Computed values

| Crystal | Space group | Method | Lowest zone-centre optic mode frequency (negative when imaginary) [cm-1] |
|---|---|---|---|
| LiBaP | P4/nmm | PBEsol | 73.16 |
| SrAg | R-3m | HSE06 | 58.59 |